Computed values

Within rev-vdW-DF2, the band of the antisymmetric Si-H stretch of SiH3 bonded to O (one mode per cell) at the reacting site before the step O-H* + O-SiH3* → (O)2SiH2* + H2 (earlier: SiH3(NiPr2) binds at O-H and loses NiPr2 as HNiPr2) on amorphous SiO2 with 4.1 OH per nm² (1.5 nm² cell) (remark: such values missed their lab check in r2SCAN+rVV10; one small patch, and a learned potential made the glass) is found to have a vibrational frequency in the harmonic approximation of 2195 cm^-1.

The Li-W pair (Li_Zn–W_In) in IGZO (P2/m) (with its cations ordered, in its lowest form at each charge) was studied in DFT (r2SCAN) (remark: not checked against measurements), where its charge-state +2 relaxation volume, Fermi level pinned to the valence band edge equals 3.7 Å3, its V_rel (q = +2, E_F = CBM) equals 10.1 Å3, its linear strain dependence of the formation energy under in-plane biaxial tension on (001), defect charge +2, Fermi level pinned at the valence band edge equals 188 meV/% and its dE_f/dε (uniaxial stress ∥ [100], tensile ε > 0, q = +2, E_F = E_VBM) equals -8 meV/%.

Within r2SCAN+rVV10, an isolated slab with 8 metal-atom layers built from bulk ferroelectric Pca21 HfO2 in the (011) orientation (polar axis c, with 1 × (O replaced by NH) on each face per 37 Å² cell) (remark: not checked against measurements; it may have no barrier to the lower form; only metastable) is found to have a ⟨d_bond⟩ in cation layer 1 from the P+ face of 2.081 Å, a ⟨d_bond⟩ in cation layer 2 from the P+ face of 2.136 Å, a ⟨d_bond⟩ in cation layer 3 from the P+ face of 2.114 Å, a ⟨d_bond⟩ in cation layer 4 from the P+ face of 2.103 Å, a ⟨d_bond⟩ in cation layer 5 from the P+ face of 2.112 Å and a ⟨d_bond⟩ in cation layer 6 from the P+ face of 2.134 Å.

Within RPBE, a single Cu adatom at an Mg-substituted close-packed step of Cu(100), with every second edge atom replaced by Mg (remark: the same calculation in r2SCAN+rVV10 missed its lab check on barriers; the adatom is metastable, as it's lower once it enters or rearranges the surface; the added element's arrangement is assumed) is found to have a hop barrier on the terrace at the top of the step of 0.519 eV, an energy barrier for hops parallel to the step, at its lower edge of 0.438 eV, an E_a for step descent by hopping (initial state at the upper step edge) of 0.528 eV, a saddle-point energy for hopping down the step relative to the terrace-diffusion saddle point of 0.058 eV, an exchange barrier for interlayer transport down the step, measured from the upper-edge site of 0.273 eV and a Schwoebel barrier for exchange at the step edge (descent saddle less terrace saddle) of -0.198 eV.

Within PBEsol (partly with r2SCAN force constants) + T-matrix and Boltzmann transport, As on B's site in zinc-blende BP (F-43m) (neutral, 1e20 defects/cm³) (remark: the same calculation in r2SCAN missed its lab check; rough, as its electronic state depends on the k-points) is found to have a mean phonon-defect scattering rate at 1.5 THz (mass perturbation only) of 0.18 ns⁻¹, a mean phonon-defect scattering rate at 2 THz (mass perturbation only) of 0.66 ns⁻¹, a mean phonon-defect scattering rate at 3 THz (mass perturbation only) of 5.1 ns⁻¹, a mean phonon-defect scattering rate at 4 THz (mass perturbation only) of 35 ns⁻¹, a mean phonon-defect scattering rate at 6 THz (mass perturbation only) of 180 ns⁻¹ and a mean phonon-defect scattering rate at 8 THz (mass perturbation only) of 74 ns⁻¹.

The etch step (*Si)GeH2Cl + HCl(g) → *SiH + GeH2Cl2(g) (HCl breaking the last Ge-Si back bond) on Si(111) with a monolayer of H (one on each outermost Si atom) (1.15 nm² cell) was studied in HSE06-D3(BJ)//r2SCAN+rVV10 (remark: its k-points omit Γ, so the gap may be too wide), where its position of the slab's lowest empty electronic level after the step and loss of any gaseous product (vacuum level set to zero) equals -3.42 eV.

fcc lanthanum (r2SCAN structure) was studied in PBEsol + Boltzmann transport with a constant relaxation time (remark: the same calculation in r2SCAN missed its lab check on Hall coefficients for a constant mean free path; the structure isn't fully relaxed; the lattice has imaginary phonons at 295 K in one or more functionals), where its low-field Hall coefficient R_0 at T = 295 K equals -0.315 ×10⁻¹⁰ m³/C.

An O atom (bonded to 1 In and 2 Ga at 1.83 to 2.18 Å) in amorphous 1:1:4 indium-gallium-zinc oxide (defect-free, quenched sample 4) was studied in DFT (r2SCAN) (remark: such values missed their lab check; a learned potential made the glass), where its ¹⁷O quadrupole coupling constant (C_Q) equals 4.87 MHz and its asymmetry η_Q of the quadrupole coupling tensor equals 0.63.

Al(C2H5)2(MeCp) adsorbed on Al/Sc-terminated Al3Sc(111) was studied in detailed balance with unit sticking on optB88-vdW//rev-vdW-DF2 (remark: the same calculation in rev-vdW-DF2 missed its lab check on binding energies), where its log10 k_des (s⁻¹) at 200 °C equals 0.5, its log10 k_des (s⁻¹) at 300 °C equals 3.7 and its log10 k_des (s⁻¹) at 400 °C equals 5.9.

the reaction Mo(C6H6)2* → Mo(C6H6)* + C6H6* on Mo(110) precovered with 4.6 NH per nm² (1.75 nm² cell) was studied in optB88-vdW//rev-vdW-DF2 (remark: the same calculation in rev-vdW-DF2 missed its lab check on clean surfaces' barriers; any barrier to entering the layer is left out; the saddle is mainly another motion than the bond's breaking), where its apparent activation energy relative to the gas-phase reactant equals -0.24 eV.

Within r2SCAN+rVV10 on rescaled r2SCAN geometries, the bound B–vacancy pair, with the vacancy on the Al site, in ruthenium aluminide (Pm-3m) (B next to 8 Ru and 6 Al) (remark: not checked against measurements; the lone vacancy reconstructs, with one Ru atom moved from its own site to a site of Al) is found to have a binding energy E_b between the vacancy and the B interstitial (zero-point vibrations omitted, positive if binding is favourable) of 2.67 eV and an E_b(B–vacancy) for interstitial B (positive = bound, incl. r²SCAN ZPE) of 2.77 eV.

Within optB88-vdW//rev-vdW-DF2, the reaction cyclo[CH2CH2CH2CH2CH2CH2]* → cyclo[CH2CH2CH2CH2CH2CH]* + H* on Ru(10-11) (remark: the same calculation in rev-vdW-DF2 missed its lab check) is found to have an activation energy from the adsorbed reactant of 0.65 eV and an apparent activation energy relative to the gas-phase reactant of -0.18 eV.

Within a collision-limit estimate on ωB97M(2)//PBE0-D3(BJ), the gas-phase reaction MoBr3 → MoBr2 + Br (remark: not checked against measurements) is found to have a common logarithm of an upper bound on the high-pressure-limit rate constant in s⁻¹ at 200 °C of -18.9, a common logarithm of an upper bound on the high-pressure-limit rate constant in s⁻¹ at 300 °C of -12.6 and a common logarithm of an upper bound on the high-pressure-limit rate constant in s⁻¹ at 400 °C of -8.2.

Within RPBE//r2SCAN+rVV10, the reaction N-AlMe2* + NH3 → N-AlMe(NH2)* + CH4 (co-reactant's ligand exchange; following N-H* + AlMe3 → N-AlMe2* + CH4; the grafted Al is bonded to one N and two NH2 of the surface) on β-Si3N4(0001) substrate with reactive-site densities of 6.0 NH2/nm² and 6.0 NH/nm² (1.50 nm² cell) (remark: r2SCAN+rVV10 missed its lab check on barriers) is found to have an activation energy from the adsorbed state of 1.76 eV, a transition state energy with respect to the isolated reactants of 1.70 eV and an E_b,rev referenced to the adsorbed products of 2.47 eV.

N migration by the interstitial mechanism in 4H-SiC (P63mc) (path: the lowest for long-range travel within one plane, charge 0) was studied in DFT (r2SCAN) (remark: a rival form or path lies close; the supercell may bias an open shell's anisotropy; not checked against measurements), where its ΔP_min, lowest principal value of the transition-state elastic dipole tensor less the orientational average of the ground-state one (P > 0 for expansion) equals -8.8 eV, its intermediate principal value of the saddle-point elastic dipole tensor relative to the orientation-averaged ground state (positive = expansive) equals -7.4 eV and its ΔP_max, largest principal elastic dipole of the transition state after subtracting the orientation-averaged ground-state dipole (positive for dilatation of the crystal) equals 12.5 eV.

an isolated system of one neutral beryllium atom and one neutral manganese atom (lowest electronic state found, positive if the Mn end is positive) was studied in scalar-relativistic r2SCAN, where its permanent dipole moment (PDM) at R = 0.35 Å equals 2.21 D, its permanent dipole moment (PDM) at R = 0.4 Å equals 2.21 D, its permanent dipole moment (PDM) at R = 0.45 Å equals 2.24 D, its permanent dipole moment (PDM) at R = 0.5 Å equals 2.31 D, its permanent dipole moment (PDM) at R = 0.6 Å equals 2.49 D and its permanent dipole moment (PDM) at R = 0.7 Å equals 2.61 D.